DFT results

At the r2SCAN+rVV10 level, Ag3RuBr7 in Cm shows a spin polarization P of the electric current of -91 %.